DFT results

HSE06+D3 run on LiAsO3 (R3c), no spin finished: formation energy per atom = -1.58 eV/atom
r²SCAN run on Cd4Se3S (R3m) finished: formation energy per atom = -0.77 eV/atom
r²SCAN run on In3GaN4 (Cm) finished: formation energy per atom = -0.19 eV/atom
r²SCAN run on YIr2P (I41/amd) finished: formation energy per atom = -1.10 eV/atom
r2SCAN+rVV10 run on Nb2PtTe6 (C2/m) finished: formation energy per atom = -0.47 eV/atom
r²SCAN run on Zr2PbSi3 (Pmmn) finished: formation energy per atom = -0.36 eV/atom
r2SCAN+rVV10 run on Li2SnGeS4 (I-42m) finished: formation energy per atom = -0.87 eV/atom
r²SCAN run on AgCuZnSiSe4 (I-4) finished: formation energy per atom = -0.45 eV/atom